BaSnSb$_{2}$ (I4/mcm) | r2SCAN+rVV10 | occupation n_5p per Ba atom 6.0 | Ba 5p-band center vs. E$_{F}$ (occupied states) -13.79 eV | occupation n_5s per Sn atom 1.4 | Sn 5s-band center vs. E$_{F}$ (occupied states) -7.67 eV | occupation n_5p per Sn atom 2.4 | occupation n_5s per Sb atom 1.7
Sr2Pt3Sn4Ge (P-4m2) | r²SCAN | reflectivity (450 nm) 46 % | reflectivity (550 nm) 55 % | reflectivity (633 nm) 59 % | reflectivity (650 nm) 60 %
C$_{13}$H$_{9}$NO$_{4}$ (P$\bar{1}$) | r2SCAN+rVV10 | band gap pressure coefficient -114 meV/GPa | calculated band gap volume deformation potential 1.64 eV | calculated change in the smallest direct energy gap per unit volumetric strain 1.38 eV | bulk modulus 14.4 GPa
BaMg3Pt2 (C2/m) | r²SCAN | reflectivity (450 nm) 46 % | reflectivity (550 nm) 62 % | reflectivity (633 nm) 66 % | reflectivity (650 nm) 66 %